NbWO$_{5}$ [I4mm] | PBE | mass density 4.528 g/cc | mean nearest-neighbor separation 1.886 Å | unit-cell edge length a 5.282 Å | lattice parameter c 9.379 Å | mean Nb-site bond distance (CN = 5) 1.944 Å
Pt4GeSi3 [Pm], +2% uniaxial strain along [100] | LDA | DOS near E$_{F}$ (about ±0.2 eV) 0.242 states/eV per atom | energy difference ΔE with respect to the unstrained lattice 2.889 meV/atom | longitudinal stress in uniaxial tension (+) or compression (−) 2.897 GPa